Calculated properties

Formula & System & Functional & Remark & Result \\
\hline
C on Si's site near the interface of SiO2 on 4H-SiC(11-20) & 2.1 Å into the amorphous SiO2 from interface 2, at a site bonded to 4 O & TASK & one site in one model; includes a wider rearrangement of the stack; its rebonding leaves an atom further out short of a bond; involves a charge that breaks a bond of the interface's own; not converged with the cell's size; its depth differs with its charge; the same calculation in HSE06 missed its lab check & effective correlation energy U (charge -1) 1.43 eV \\
Ga_i near the a-Al$_2$O$_3$/a-InGaZn$_4$O$_7$ interface & 0.2 Å into the amorphous Al2O3 from interface 1, bonded to 4 O at charge +3, bonded to 3 O + 2 Zn at charge +1 & HISS & one site in one model; includes a wider rearrangement of the stack; the defect moves or rebonds away from this site; not converged with the cell's size; its depth differs with its charge; the same calculation in HSE06 missed its lab check & effective correlation energy U (charge +2) -1.16 eV \\
oxygen at an interstitial site near the junction of monoclinic-phase HfO$_2$(001) and amorphous SiO$_2$ & 0.3 Å into the monoclinic HfO2 from interface 2, bonded to 2 Si at charge +2, bonded to 2 Si at charge -2 & TASK & one site in one model; the defect moves or rebonds away from this site; its depth differs with its charge; the same calculation in HSE06 missed its lab check & effective correlation energy U (charge +1) 0.60 eV; effective correlation energy U (charge 0) 1.21 eV \\
interstitial H near the interface of Al2O3 on cation-terminated In0.5Ga0.5As(001) & 0.4 Å into the amorphous Al2O3 from interface 1, the upper cation-terminated (001) face of In0.5Ga0.5As against Al2O3, bonded to 1 O at charge +1, bonded to 1 In at charge -1 & DFT-r2SCAN & one site in one model; includes a wider rearrangement of the stack; the H stays a proton, with its electrons on the stack's own atoms; not converged with the cell's size; a charge may be bound only by the small cell; the same calculation in HSE06 missed its lab check & effective correlation energy U (charge 0) -0.62 eV \\